First-principles data

Q: What does harmonic transition-state theory on RPBE//rev-vdW-DF2 give for ring opening of adsorbed cyclo[CCCHCHCHCH] to CCHCHCHCHC* on Ru(10-15)?
A: The log10 of the rate constant of the forward reaction in s⁻¹ at 200 °C is 7.0, the log10 of the rate constant of the forward reaction in s⁻¹ at 300 °C is 8.2, the log10 of the rate constant of the forward reaction in s⁻¹ at 400 °C is 9.0 and the log10 k_r (s⁻¹) for the reverse reaction at 300 °C is 2.0.